Computed values

Formula, Symmetry, Theory, Volume [Å³/atom]
RbIrS₂, "R3m, No. 160", PET-MAD-S 1.6 (machine-learned potential), 21